DFT results

wurtzite AlN in P63mc, Pd on Al's site, charge -2, spin 1/2, about Cs symmetry, nucleus: N with 3 Al at 1.79 to 1.82 Å and 1 Pd at 2.20 Å, 2.2 Å from the atom with the most spin, mean of 2 alike by HSE06 => p-orbital spin population in the atom's PAW sphere 0.029 electrons
m-ZrO₂, (Nb_Zr–Oᵢ) defect complex, charge 0, spin 1/2, about C1 symmetry, nucleus: O with 1 O at 2.03 Å and 3 Zr at 2.10 to 2.21 Å, 2.03 Å from the atom with the most spin by HSE06 (remark: this charge is never the stable one) => p-orbital spin population in the atom's PAW sphere 0.350 electrons
MgO in Fm-3m, (Al_Mg–v_Mg) defect complex, charge +1, spin 1, about C2v symmetry, nucleus: O with 5 Mg at 2.02 to 2.06 Å, 3.05 Å from the atom with the most spin, mean of 2 alike by HSE06 => p-orbital spin population in the atom's PAW sphere 0.052 electrons
alpha-quartz SiO2 in P3221, Sn on Si's site next to Zr on Si's site, charge +1, spin 1/2, about C1 symmetry, nucleus: O with 1 Si at 1.61 Å and 1 Zr at 1.89 Å, 2.55 Å from the atom with the most spin by HSE06 => p-orbital spin population in the atom's PAW sphere 0.029 electrons